* hydrogen-terminated Si₀.₅Ge₀.₅ (100) in the 2×1 reconstruction with singly capped dimer atoms, recoil ejection of GeH from the surface, recoil: 9.832 eV to whole GeH, direction: outward normal, Ge-Si bonds to surface: 3, depth of group's Ge below highest atom: 1.49 Å, cell: 1.22 nm², temperature: 0 K, one trajectory: r²SCAN molecular dynamics magnetic moment within the GeH's atomic spheres (at 113.13 fs) 0.11 μB, magnetic moment within the GeH's atomic spheres (at 141.83 fs) 0.24 μB, magnetic moment within the GeH's atomic spheres (at 176.63 fs) 0.28 μB